Simulation summary

DFT-r2SCAN run on K4Mo2O6S2·3H2O (C2/c) finished: bulk elastic modulus = 23 GPa